Calculated properties

| Crystal | Symmetry | Case | Method | Result |
|---|---|---|---|---|
| Cs4SnGeBr12 | R-3m | +3.38% shear strain between [1-100] and [0001] | SevenNet-0 (machine-learned potential) | elastic strain energy 0.304 meV per atom; shear stress τ 0.074 GPa |
| AlGaO3 | R3c, #161 | biaxially strained by -3% in the (0001) plane | PET-OMat-S (machine-learned potential) | elastic strain energy 26.67 meV per atom; average in-plane stress (tensile positive) -15.91 GPa |